Ga4N3As (No. 8) by AM05 => mean density of states in a window of roughly ±0.4 eV centred on EF 0.062 states/eV per atom
B2NP (No. 156), +3% biaxial strain in the (11-20) plane, other dimensions held by DFT (r2SCAN) => average nearest-neighbour interatomic distance 1.721 Å, minimum distance from P to its nearest neighbors 1.866 Å, maximum distance from P to its first-shell neighbors 2.041 Å
ferroelectric lithium niobate (No. 161) by DFT (r2SCAN) => heat of formation -2.80 eV atom⁻¹; vs lab value: formation enthalpy -1338 kJ/mol
TiCu2Ga (No. 194) by DFT (PBEsol) => mean density of states in a window of roughly ±0.2 eV centred on EF 0.473 states/eV per atom, Voigt–Reuss–Hill shear modulus 69.29 GPa, VRH-averaged elastic modulus E 179.7 GPa, C11 247.5 GPa, C12 121.4 GPa, C13 81.26 GPa
BaHfSiO5 (C2/c) by optB86b-vdW+U (remark: doubtful) => orientationally averaged effective hole mass (harmonic average) 1.768 m0
Si2ClF5 (No. 107) by hybrid DFT (HSE06) => heat of formation -2.45 eV atom⁻¹
PtAu (No. 123), 1 + 1 superlattice by DFT (r2SCAN) => density 19.94 g cm⁻³, average nearest-neighbour interatomic distance 2.828 Å, unit cell dimension a 2.828 Å, lattice constant c 4.083 Å, mean separation ⟨d⟩ between gold and its 12 closest neighbors 2.848 Å, mean separation ⟨d⟩ between platinum and its 12 closest neighbors 2.848 Å
LaLu3S4F4 (No. 44) by DFT (r2SCAN) => V/N 16.9 A^3/atom
NbRh (No. 123), +2.4% shear strain between [100] and [001] by DFT (LDA) => theoretical band gap Eg 0.00 eV; vs lab value: unstrained NbRh (L1_0, P4/mmm): band gap 0 eV (a metal, no gap)
zinc-blende magnesium telluride by PBEsol on HSE06 bands+SOC => direction-averaged μe at 300 K 436.9 cm²/(V s), electron mobility parallel to the applied stress at 300 K 436.9 cm²/(V s), mean transverse electron mobility (⊥ to the loading axis, 300 K) 436.9 cm²/(V s), one-third of the trace of the hole mobility tensor at 300 K 30.60 cm²/(V s), hole mobility parallel to the applied stress at 300 K 30.60 cm²/(V s), mean hole mobility transverse to the applied stress at 300 K 30.60 cm²/(V s)
Tl2NiBr5 (No. 107) by DFT (PBEsol) => density 5.997 g cm⁻³, average nearest-neighbour interatomic distance 2.610 Å, unit cell dimension a 7.396 Å, lattice constant c 8.777 Å, average distance from the Tl site to its 10 nearest neighbors 3.486 Å
Ca2LaSc (No. 99), on the lattice of Ca2LaY by DFT (r2SCAN) => ρλ figure of merit for basal-plane transport 39.65 10⁻¹⁶ Ω m², ρ0λ along c 73.51 10⁻¹⁶ Ω m²
Cs2KRhH6 (Fm-3m) by DFT (PBEsol) => heat of formation -0.35 eV atom⁻¹
Sb2SeSTe (No. 9) by DFT (LDA) (remark: doubtful: it relaxed to a cell whose proportions differ from the given one's by over 8%) => aggregate shear-wave velocity VS 1.515 km s⁻¹, θD from elastic constants 165.2 K
VSiW (I4mm) by SevenNet-l3i5 (machine-learned potential) => V/N 13.9 A^3/atom
Sr2HfO4 (No. 55) by SevenNet-l3i5+D3(BJ) (machine-learned potential) => V/N 14.8 A^3/atom
TaPt2 (No. 63) by DFT (r2SCAN) => heat of formation -0.81 eV atom⁻¹
TaSi5C4Ge2 (No. 156) by HSEsol => theoretical band gap Eg 0.00 eV
NaAlSbH (No. 186) by hybrid DFT (HSE06) => heat of formation -0.35 eV atom⁻¹
ordered Zn0.6Cd0.4S0.4Te0.6 (No. 8) by hybrid DFT (HSE06) => density 5.269 g cm⁻³, average nearest-neighbour interatomic distance 2.521 Å, unit cell dimension a 22.16 Å, b lattice parameter 4.250 Å, lattice constant c 6.030 Å, angle between the a and c axes of the conventional cell 105.6 °
Na2HgSiS4 (I-42m), on the lattice of Na2HgSiSe4 by hybrid DFT (HSE06) => lowest zone-center optical phonon frequency (negative if imaginary) 46.84 cm⁻¹
Ru2Rh (No. 139) by SOGGA => mean density of states in a window of roughly ±0.2 eV centred on EF 0.948 states/eV per atom, average Fermi velocity 5.422 10⁵ m/s, direction-averaged ωp 8.702 eV, intraband plasma frequency ωp (E ∥ ab) 9.243 eV, c-axis unscreened plasma energy 7.504 eV, direction-averaged ρλ 4.630 10⁻¹⁶ Ω m²
RbLiO (No. 216) by SevenNet-0 (machine-learned potential) (remark: without LO-TO splitting) => ω_max(Γ) 231 cm⁻¹
La2NbVO8 (No. 119) by DFT (PBEsol) => average electronic part of the relative permittivity 4.141, Tr(κL)/3 at 300 K 5.220 W/(m·K), 300 K lattice thermal conductivity (LTC) transverse to the c axis 4.714 W/(m·K), κL along the c axis at 300 K 6.232 W/(m·K), average lattice thermal conductivity of the isotopically pure crystal at 300 K 5.221 W/(m·K), static refractive index n(0) averaged over directions 2.035